Computed values

gaseous GaH2(OSiMe3) (name: dihydrido(trimethylsiloxo)gallium) was studied in binary-encounter-Bethe (BEB) theory on G0W0 levels//ωB97X-D3(BJ) (remark: this method missed its lab check), where its total electron ionization (EI) cross-section maximum equals 18.4 Å².
Within binary-encounter-Bethe (BEB) theory on G0W0 levels//ωB97X-D3(BJ), gaseous SbI2 (name: antimony diiodide) (remark: this method missed its lab check) is found to have a total electron ionization (EI) cross-section maximum of 16.6 Å².
Within binary-encounter-Bethe (BEB) theory on G0W0 levels//ωB97X-D3(BJ), gaseous Ru(CO)2(PH3) (name: dicarbonyl(phosphine)ruthenium) (remark: not checked against measurements) is found to have a total electron ionization (EI) cross-section maximum of 18.8 Å² and an electron impact energy at maximum σ_ion of 74 eV.
gaseous TiCl(OMe) (name: chloro(methoxo)titanium) was studied in binary-encounter-Bethe (BEB) theory on G0W0 levels//ωB97X-D3(BJ) (remark: not checked against measurements), where its total electron ionization (EI) cross-section maximum equals 12.5 Å² and its electron impact energy at maximum σ_ion equals 76 eV.
Within binary-encounter-Bethe (BEB) theory on G0W0 levels//ωB97X-D3(BJ), gaseous Rh(EtCp)(CO) (name: carbonyl(ethylcyclopentadienyl)rhodium) (remark: not checked against measurements; a ground state's spin is unsure) is found to have a total electron ionization (EI) cross-section maximum of 28.4 Å² and an electron impact energy at maximum σ_ion of 74 eV.
Within binary-encounter-Bethe (BEB) theory on G0W0 levels//ωB97X-D3(BJ), gaseous GaMe3 (name: trimethylgallium (TMGa)) (remark: this method missed its lab check) is found to have a total electron ionization (EI) cross-section maximum of 13.2 Å².